MACE-MPA-0+D3(BJ) (machine-learned potential) run on Ga6AsN5 [P31m], +2.4% (0001) biaxial strain finished: strain energy = 10.84 meV/atom, average in-plane normal stress (+ tensile, − compressive) = 5.324 GPa
r2SCAN run on BiIn3Se2Te4 [Imm2] finished: cell volume per atom = 29.5 Å^3/atom
PW91 run on ordered Cd0.5Zn0.5O [P3m1] (remark: doubtful: the gap is so narrow that the bands may be crossed or inverted) finished: computed Eg^dir = 0.065 eV
PBEsol run on TiZn2 [Fd-3m], R32 phase prior to relaxation finished: net magnetic moment μ = 0.35 Bohr magnetons per atom
PBEsol run on Ga3AlBi4 [R3m], on the lattice of Ga3AlSb4 (remark: doubtful) finished: N(E) within ~0.2 eV of EF = 0.046 states/eV per atom
PET-MAD-S 1.6 (machine-learned potential) run on TiSi2-type RuAl2, +2% strain applied along the [100] axis finished: frequency of the lowest Γ-point optical mode (negative values denote imaginary frequencies) = 116.3 cm-1
LDA run on AuAg3 [Cmmm], shear strain of +2.4% between the [010] and [100] directions finished: N(E) within ~0.2 eV of EF = 0.276 states/eV per atom, strain energy = 1.403 meV/atom, stress in shear = 1.127 GPa
PBE run on LaYV2O6 [P4/mmm] (remark: not the ground state; doubtful) finished: maximum local spin moment = 0.859 Bohr magnetons
PBE run on Pb4MnS2Te3 [C2/m], +3% biaxial strain in (001), no Poisson relaxation finished: maximum local spin moment = 4.694 Bohr magnetons
PBEsol run on Pb2ZrSnO6 [Amm2], +2% biaxial strain in (001), no Poisson relaxation (remark: doubtful) finished: directionally averaged hole effective mass (harmonic mean) = 1.579 m_0, strain energy = 10.15 meV/atom
PET-OMAD-S+D3(BJ) (machine-learned potential) run on InScO3 [P63/mmc], at a pressure of 3 GPa finished: cell volume per atom = 12.3 Å^3/atom
PBE+U run on Ba4FeTaO8 [Cmmm] finished: E_f = -3.04 eV per atom
GW (G0W0 from LDA) run on AgH [P63mc] finished: computed band gap = 1.43 eV
PET-OMAD-S (machine-learned potential) run on LaYS3 [P3m1] finished: E_f = -2.00 eV per atom
rev-vdW-DF2 run on Ti2HfVSi8 [C222] finished: cell volume per atom = 14.3 Å^3/atom
LDA run on HfNbRe2 [C2/m] finished: computed band gap = 0.00 eV
PBEsol run on HfTi5C3N3 [Cm], +2.4% (100) biaxial strain finished: cell volume per atom = 10.4 Å^3/atom
PBE run on ScGaAl2O6 [R3] (remark: without LO-TO splitting) finished: highest-frequency Γ mode without LO–TO splitting = 675 cm-1
mBJ run on ordered LiTa0.5Nb0.5O3 [R-3], +1% (0001) biaxial strain finished: directionally averaged hole effective mass (harmonic mean) = 2.432 m_0
HSE06 run on In3P2As [Imm2], +4.5% strain along the [100] axis, no transverse cell relaxation finished: computed band gap = 0.49 eV
PBEsol run on Ga2AlP3 [Cmc21], +2.4% biaxial strain in the (100) plane finished: lattice parameter along the a axis = 3.795 Å, cell parameter along the b axis = 20.43 Å, c-axis length = 6.478 Å, calculated density = 3.430 g/cc, mean nearest-neighbour (NN) spacing = 2.373 Å, smallest first-neighbour distance of gallium = 2.370 Å
PBEsol run on rock-salt RbI finished: direction-averaged optical dielectric constant = 2.865, orientationally averaged refractive index in the long-wavelength limit = 1.693, optical anisotropy Δn (ne − no) = 0.000 [expt.: electronic permittivity 2.63 (rock-salt, square of optical refractive index), refractive index 1.6672 (rock-salt, at 486 nm)]
PBE run on Zn6S3SeTe2 [P3m1], +1.6% biaxial strain in the (0001) plane, other dimensions held finished: computed band gap = 0.62 eV
MACE-MPA-0 (machine-learned potential) run on FePtB [Ima2] finished: E_f = -0.11 eV per atom